DFT results

Q: What does r²SCAN+rVV10 give for a full inhibitor layer of (dimethylamino)dimethyl(octyl)silane (bound by SiMe2(nOct)(NMe2) + H* → SiC10H23* + C2H7N) on amorphous SiO2 with 4.1 OH per nm² (1.45 nm² cell, 2.8 molecules per nm²) (remark: one patch of a glass that a learned potential made; the slab has a lower form)?
A: The largest gap diameter with the least tightly bound molecule missing is 3.1 Å, the van der Waals surface coverage is 0.99, the largest opening diameter is 0.6 Å and the mean h_top of the molecules, measured from the surface is 10.0 Å.

Q: What does r²SCAN+rVV10 give for a full inhibitor layer of butylamine (bound by BuNH2 → C4H10N* + ½ H2) on bare Cu(111) surface (1.48 nm² cell, 6.1 molecules per nm²) (remark: the full layer is unfavourable at 200 °C and 100 Pa)?
A: The largest gap diameter with the least tightly bound molecule missing is 3.3 Å, the van der Waals surface coverage is 0.98, the largest opening diameter is 0.4 Å and the mean h_top of the molecules, measured from the surface is 7.5 Å.